Simulation summary

the reaction Ta(CH3)* → Ta* + CH3* on Al-terminated Al3Ta(110); rev-vdW-DF2; d(Ta–C) at the transition state for the bond being cleaved 3.64 Å; modulus of the imaginary harmonic frequency of the transition structure on a rigid slab 95 cm^-1; q_Bader(ads) at the TS -1.32 e; zero-point energy correction to the forward activation energy 0.00 eV